La8AsSe3S4 [R-3m] was studied in r²SCAN+rVV10, where its C<sub>11</sub> equals 134 GPa, its C<sub>12</sub> equals 43.3 GPa, its C<sub>13</sub> equals 63.0 GPa, its C<sub>33</sub> equals 115 GPa, its C<sub>44</sub> equals 65.4 GPa and its C<sub>14</sub> equals -28.7 GPa.